DFT (PBEsol) gives the band of the twist of CH2 bonded to C and Ir (mixed with the bend of CH bonded to two C, Ir and Pt; one mode per cell) at the reacting site after the step Pt(MeCp)Me3 → C9H15Pt* + H* (Pt(MeCp)Me3 dissociates at a C-H bond of the ring's methyl) on adsorbate-free Ir(111) (cell area 1.0 nm²) (remark: not checked against measurements; the product may have lower forms) an infrared intensity (per cell, field normal to the surface) of 0.0 km/mol.

DFT (PBEsol) predicts that the band of the antisymmetric Hf-N stretch of N bonded to two C and Hf (mixed with the rock of CH3 bonded to N; symmetric N-C stretch of CH3 bonded to N; one mode per cell) at the reacting site after the step Ge-O-H* + Hf(NMe2)4 → Ge-O-Hf(NMe2)3* + HNMe2 (earlier: GeCl4 binds at O-H and loses Cl as HCl, then H2O replaces the grafted group's Cl with OH, releasing HCl (three times)) on alpha-cristobalite SiO2 (101) surface carrying 4.9 × 10¹⁴ single silanols/cm² (cell area 1.6 nm²) (remark: not checked against measurements; the product may have lower forms) has an infrared intensity (per cell, field normal to the surface) of 0.8 km/mol.